Simulation summary

[Boltzmann equation in PET-MAD, on a structure that the potential relaxed and DFT didn't] Ca2BeAs2 (Ibam, #72), temperature: 300: off-diagonal share of the lattice thermal conductivity at 300 K in an MLIP-based BTE calculation = 4 %, 4ph share of the total scattering rate of heat-carrying phonons at 300 K (phonon BTE with an ML potential) = 10 %, phonon mean free path at which the normalized cumulative κL reaches 0.5 (BTE with an MLFF, T = 300 K) = 19.3 nm